Computed values

## LuAlF₆ (Cmmm)
r2SCAN results
formation enthalpy: -4.05 eV/atom

## Cu₂V₂O₇ (Fdd2)
r2SCAN results
bulk elastic modulus: 81 GPa
expt.: Cu2V2O7 (phase not stated): bulk modulus 64 GPa

## CsPF₆ (Pa-3)
DD-r²SCANH with spin-orbit coupling results
bandgap difference (lowest direct − fundamental, DD-r2SCANH): 0.08 eV

## NdPtSi (I4₁md)
PBE results
remark: 4f moments left out
magnetization M: 0.00 μ_B/atom

## Rh2O3(II)-type Fe₂O₃ (Pbcn)
r²SCAN+U+rVV10 results
maximum altermagnetic splitting ΔE_max: 0.27 eV
mean altermagnetic band splitting: 0.044 eV
energy of the lowest non-altermagnetic order relative to the lowest altermagnetic order: 43.7 meV per magnetic atom

## Sc6FeHg2 (P-62m)
PBEsol results
V/N: 20.7 Å³ per atom

## LiNiWCl6 (P2221)
r²SCAN+U+rVV10 results
calculated band gap: 3.25 eV

## CsRbO (P2₁/m)
r²SCAN+rVV10 results
calculated band gap: 1.91 eV

## CsCdSb (P-6m2)
HSEsol results
magnetization M: 0.00 μ_B/atom

## NaLiTa₂O₆ (P-31m)
r2SCAN results
bulk elastic modulus: 64 GPa

## LiBiSe₂ (I4₁/amd)
HSE06 results
calculated band gap: 0.85 eV

## inverse Heusler Mn2CoSi (F-43m)
r2SCAN results
maximum atomic magnetic moment μ_max: 3.08 Bohr magnetons
μ0M: 0.78 T
absolute spin polarisation at the Fermi level: 100 %